First-principles data

(10-10)-oriented RhCo surface [R-3m, #166], thickness t = 5.3 Å / PBEsol / density of states within about 0.2 eV of the Fermi level 1.614 states/eV per atom / spin polarisation near the Fermi level -36.25 % / largest spin moment on one atom 2.038 μB
(010)-oriented titanium monosilicide surface [Cmmm, #65], thickness t = 8.3 Å / r2SCAN / mean distance to the nearest neighbour 2.630 Å / distance between the film's outermost nuclei 6.203 Å / shortest distance between two atoms 2.629 Å
cadmium(II) selenide [Fm-3m, #225] / PBEsol+D3(BJ) / mean Fermi velocity 4.236 10⁵ m/s
Ti<sub>2</sub>AuCu [P4mm, #99] / PET-OMAD-S (machine-learned potential) / shear modulus (Hill average) 66.65 GPa / Young's modulus (Hill average) 172.8 GPa / elastic constant C11 184.7 GPa / elastic constant C12 129.5 GPa / elastic constant C13 105.0 GPa / elastic constant C33 221.9 GPa
Li<sub>2</sub>TaNbS<sub>6</sub> [R3, #146] / PBEsol / volume 19 Å³/atom
(100)-oriented In<sub>2</sub>Al<sub>3</sub>As<sub>5</sub> surface [Imm2, #44], thickness t = 6.2 Å / PBEsol / calculated smallest direct gap 0.570 eV
scandium orthotantalate [Pc, #7] / PBEsol (remark: doubtful) / hole mass (harmonic mean over directions) 3.617 m_e
(11-20)-oriented CdZnO<sub>2</sub> surface [R3m, #160], thickness t = 10.1 Å / PBEsol / surface energy 0.7 J/m2